Simulation summary

TaNb5Si4 (space group P4/m) was studied in GGA-PBEsol, where its K_0 equals 209 GPa.

Within PET-OMAD-S (machine-learned potential), TiSiO4 (space group Cmmm, no. 65) is found to have a K_0 of 247 GPa.

Within GGA-PBEsol, Sn3Si2Ge (space group Imm2) is found to have a K_0 of 59 GPa.

Within PET-OMAD-S (machine-learned potential), Hf3In (space group Pm-3n, no. 223) is found to have a K_0 of 105 GPa.